Task: estimate the DFT (r2SCAN) result for missing O atom near the interface of an Al2O3 film on Al0.25Ga0.75N(0001) (depth 3.9 Å in a-Al2O3 from interface 2 with the N face (000-1) of Al0.25Ga0.75N, site with 4 Al neighbours) (remark: one site in one model; shallow levels aren't counted; a lower structure may be missing).
Answer: q (E_VBM ≤ EF ≤ E_CBM, Al0.25Ga0.75N) 2 e

Task: estimate the hybrid DFT (HSE06) result for an N dangling bond (backed by two Ga and one Al) with added H near the interface of SiO2 on the polar faces of Al0.25Ga0.75N (1.1 Å into the Al0.25Ga0.75N from its (000-1) nitrogen-face interface with SiO2 (interface 2)) (remark: one site in one model; shallow levels aren't counted; a lower structure may be missing).
Answer: q (E_VBM ≤ EF ≤ E_CBM, Al0.25Ga0.75N) 0.00 e